HSEsol gives the calcium magnesium gallium nitride CaMg₂Ga₂N₄ (Cm, No. 8) a calculated min. direct gap of 2.817 eV.

r2SCAN predicts that Pt6InAl (P4/mmm) has an E_form of -0.58 eV atom⁻¹.